Simulation summary

| Compound | Case | Theory | Remark | ¹⁷O C_Q [MHz] |
|---|---|---|---|---|
| a-InGaZnO₄ | O atom (bonded to 2 In and 1 Zn; to 2 In, 1 Ga and 1 Zn without the defect; 3.02 Å from the defect) at an O vacancy holding one H (charge -1; as H on metal; the missing O was bonded to 1 In, 2 Ga and 1 Zn; nearest metals Ga at 2.0 Å, Zn at 2.0 Å, Ga at 2.2 Å, In at 2.4 Å and Zn at 3.3 Å) | LAK on r²SCAN geometries | such values missed their lab check; a learned potential made the glass; it may ionize in a larger cell; metals trap two of the electrons, and in HSE06 such forms are almost never as stable as charge +1 | 3.05 |